Crystal & System & Method & Remark & Result \\
\hline
amorphous Si3N4 with 4.3 NH2 and 4.3 NH per nm² & reaction [C5H7O2]* + Mo(PhEt)2 → [C5H7O2]Mo(PhEt)* + PhEt (Mo(PhEt)2 = bis(ethylbenzene)molybdenum) at a full inhibitor layer of acetylacetone (enol) (bound by Hacac + NH2* → C5H7O2* + NH3; 3.4 per nm²), less one molecule per cell,, 1.16 nm² cell & HSE06-D3(BJ)//r2SCAN+rVV10 & not checked against measurements; from a constrained structure, not a true saddle; its edge-sharing tetrahedra may be unusually reactive; one patch of a glass that a learned potential made; the slab has a lower form; the top may be a constrained point on the way into the layer & transition-state energy (relative to the separated reactants) 0.75 eV \\
a-SiO2 with a surface OH coverage of 4.1 per nm² & reaction [C8H11O2Si]* + Mo(CO)6 → [C8H11O2Si]Mo(CO)5* + CO at a full inhibitor layer of trimethoxy(phenyl)silane (bound by SiPh(OMe)3 + H* → SiC8H11O2* + CH4O; 2.1 per nm²), less one molecule per cell,, simulation cell cross-section 1.45 nm² & ωB97M-V//r2SCAN+rVV10 & not checked against measurements; one patch of a glass that a learned potential made; the reference layer relaxed to a lower form; the slab has a lower form & transition-state energy (relative to the separated reactants) 0.81 eV; activation barrier (from the adsorbed state) 1.57 eV; reaction energy (from the separated reactants to the adsorbed products) 0.22 eV; reaction energy (from the separated reactants to the separated products) 0.41 eV \\